We ran HSE06 on a substitutional mercury impurity in diamond (carbon) (charge -1, spin 1/2, about C3v symmetry, nucleus: C with 4 C at 1.52 to 1.55 Å, 5.39 Å from the atom with the most spin, mean of 3 alike) and found that its principal ¹³C hyperfine value (smallest in size) is 11.3 MHz, its principal ¹³C hyperfine value (middle in size) is 11.5 MHz, its principal ¹³C hyperfine value (largest in size) is 15.9 MHz and its core-polarization part of the isotropic ¹³C hyperfine coupling is -1.23 MHz.
When C on Ge's site next to S on Ge's site in diamond-cubic Ge in Fd-3m (at the measured lattice, charge +1, spin 1/2, about C3v symmetry, nucleus: C with 3 Ge at 1.99 to 2.00 Å, part of the defect and with the most spin) is calculated with HSE06, the principal ¹³C hyperfine value (smallest in size) is 47.8 MHz, the principal ¹³C hyperfine value (middle in size) is 47.8 MHz, the principal ¹³C hyperfine value (largest in size) is 223 MHz and the core-polarization part of the isotropic ¹³C hyperfine coupling is -71.3 MHz.
We ran HSE06 on a gold dopant on a silicon site in 4H-silicon carbide (4H polytype, charge +1, spin 1, on the hexagonal site of Si, about Cs symmetry, nucleus: C with 3 Si at 1.86 Å and 1 Au at 2.12 Å, 3.47 Å from the atom with the most spin) (remark: the ground state is unsure) and found that its principal ¹³C hyperfine value (smallest in size) is -1.20 MHz, its principal ¹³C hyperfine value (middle in size) is 2.76 MHz, its principal ¹³C hyperfine value (largest in size) is 53.1 MHz and its core-polarization part of the isotropic ¹³C hyperfine coupling is -21.9 MHz.